DFT results

With r2SCAN, we obtain for TaNb₅P₆ (tantalum niobium phosphide) (space group R3) a mean atomic volume of 20 Å³/atom.
Calculations on K₂CuAuI₆ (potassium copper gold iodide) (space group I4/mmm) with LDA yield a mean atomic volume of 35 Å³/atom.